First-principles data

crystal  space group  method  remark  maximum dynamically screened moment of a d shell in the paramagnetic state [Bohr magnetons]  largest instantaneous d-shell magnetic moment [Bohr magnetons]
BaVMnP2  No. 22  PBEsol+DMFT  not the ground state  2.087  2.678